Simulation summary

## Ta<sub>2</sub>CN in P-6m2
r²SCAN+rVV10 results
N(E) within ~0.2 eV of E<sub>F</sub>: 0.499 states/eV per atom
mean Fermi velocity ⟨v<sub>F</sub>⟩: 4.011 10⁵ m/s